Calculated properties

low-density a-InGaZnO₄ (ρ = 5.53 g/cm³), In atom (bonded to 5 O; to 6 O without the defect; 2.42 Å from the defect) at an O vacancy (charge +2; the missing O was bonded to 3 In and 1 Ga; nearest metals Ga at 2.1 Å, In at 2.4 Å, In at 2.4 Å, In at 2.6 Å and In at 3.1 Å) by HSE06 on r2SCAN geometries (remark: such values missed their lab check, which had only other elements; a learned potential made the glass) → C_Q(¹¹⁵In) 201 MHz